Computed values

crystal, case, theory, remark, "log10 of the reaction probability per collision from the gas (300 °C, if the layer doesn't block it)"
the reaction O2* → 2 O* on Ru(0001) precovered with 2.9 PF3 per nm², 1.02 nm² cell, harmonic transition-state theory on r2SCAN+rVV10//rev-vdW-DF2, the same calculation in rev-vdW-DF2 missed its lab check on clean surfaces' barriers; any barrier to entering the layer is left out; the saddle is mainly another motion than the bond's breaking, 0.0
reaction IrCp(CO)2* → Ir(CO)2* + (Cp)* on Ir(111) precovered with 5.0 O per nm², 1.61 nm² cell, harmonic transition-state theory on r2SCAN+rVV10//rev-vdW-DF2, "the same calculation in rev-vdW-DF2 missed its lab check on clean surfaces' barriers; DFT didn't follow the whole path; may be too fast, as any rise to the separated fragments isn't counted", 0.0
dissociation of adsorbed CH₃OH into adsorbed CH₃O and H on C₆H₆-precovered Mo(321) (1.2 C₆H₆ per nm²), 1.67 nm² cell, harmonic transition-state theory on r2SCAN+rVV10//rev-vdW-DF2, the same calculation in rev-vdW-DF2 missed its lab check on clean surfaces' barriers; any barrier to entering the layer is left out, 0.0
the reaction HCHO* → CH2* + O* on Rh(111) precovered with 1.9 (MeCp) per nm², 1.57 nm² cell, harmonic transition-state theory on RPBE//rev-vdW-DF2, any barrier to entering the layer is left out, -10.9